Si6N7 in P6/m | r2SCAN meta-GGA | mean surface energy of the equilibrium shape 1.04 J/m² | share of the equilibrium shape on its main form of face 78 % | flatness of the equilibrium shape 1 | elongation of the equilibrium shape 2.6 | sphericity of the equilibrium shape 0.82 | formation energy of a 5 nm particle -0.877 eV per atom
Cu₄NiPt₄IrTe₁₁I₄ in C2/m, no. 12 | r2SCAN+rVV10 | bulk modulus 37 GPa
Rb₂UO₂Cl₄·2H₂O in P-1, no. 2 | HSE06 hybrid DFT | theoretical least direct gap 4.26 eV | theoretical band gap with spin-orbit coupling 3.92 eV
ScHfTi₂N₄ in P6₃mc, no. 186 | r2SCAN meta-GGA | shear modulus 183 GPa | Young's modulus 447 GPa
Ba₃SiO in R-3c, no. 167 | r2SCAN+rVV10 | shear modulus 22 GPa | Young's modulus 56 GPa
Cs₈Li₅Cu₃Te₈ in P222, no. 16 | HSE06+D3 | magnetic moment 0.0 μB per atom
NaHfAu₂ in P4/nmm, no. 129 | r2SCAN meta-GGA | bulk modulus 31 GPa
Dy₂Mg₂NiCuBi₄ in R3m, no. 160 | HSE06+D3 (remark: 4f levels left out) | theoretical band gap 0.0 eV
Sr₄Ir₂O₉(11-20) in P321, no. 150 | r2SCAN meta-GGA | surface energy 0.8 J/m²
Cs₄Ta₃Ni₃As₆ in C222, no. 21 | r2SCAN+rVV10 (remark: the magnetic order is undecided) | largest atomic moment 0.17 μB | magnetisation 0.00 T | size of the spin polarisation at Fermi level 12 % | lead of parallel spins over the best other order -2 meV per magnetic atom
L10 NbIr | r2SCAN meta-GGA | theoretical band gap 0.0 eV; vs measured: NbIr (phase not stated): band gap 0 eV (a metal, no gap)
MgInAlSiO₆ in R3, no. 146 | r2SCAN meta-GGA | magnetic moment 0.0 μB per atom
Sc4Se3SCl4 in Cmm2 | r2SCAN+D4 | exfoliation energy 11.9 meV/Å²
Ti₂TaO₂N in Amm2, no. 38 | r2SCAN meta-GGA | shear modulus 160 GPa | Young's modulus 396 GPa
CdBeSe2 in Pna21 | r2SCAN meta-GGA | formation energy -0.8 eV per atom
GeO2 in Pnma | r2SCAN meta-GGA | formation energy -1.7 eV per atom; vs measured: GeO2 (phase not stated): formation enthalpy -538 kJ/mol (298 K)
MgHf₃O in Pm-3m, no. 221 | r2SCAN+rVV10 | magnetic moment 0.0 μB per atom
CoCd₃ in I4/mmm, no. 139 | r2SCAN+rVV10 | magnetic moment 0.0 μB per atom
Hf₃GaB₃Sb₂ in P321, no. 150 | DFT (PBEsol) | density 10.26 g/cm³ | energy above competing phases 162 meV/atom | states at Fermi level 0.41 per eV per atom
Cs₂SnGeS₄ in P2₁/c, no. 14 | r2SCAN+rVV10 | volume 34 Å³ per atom
U₄Tc₇Ge₆(211) in Im-3m, no. 229 | RPBE | adsorption energy of N by RPBE -1.27 eV
SmPd₂Pb(10-16) in P6₃/mmc, no. 194 | r2SCAN meta-GGA | work function 3.4 eV
Y₄Zr₅W₂C₈ in P2/m, no. 10 | r2SCAN meta-GGA | density 6.94 g/cm³ | energy above competing phases 27 meV/atom | cohesive energy 7.09 eV/atom | states at Fermi level 0.35 per eV per atom
CuNb₄S₈ in F-43m, no. 216 | DFT (PBEsol) | formation energy -1.0 eV per atom